Calculated properties

Calculations on Sr2Pb6La4V5S22 [P-1] (orbitals: La Pb S Sr V) with r2SCAN+rVV10 yield a S p contribution to the monolayer conduction band minimum of 16 %, a Sr s-projected share of the lowest unoccupied states of the isolated monolayer of 0.00 %, a Sr d-orbital contribution to the CBM of an isolated layer of 0.00 %, a V s-projected share of the lowest unoccupied states of the isolated monolayer of 1 % and a V d-orbital contribution to the CBM of an isolated layer of 79 %.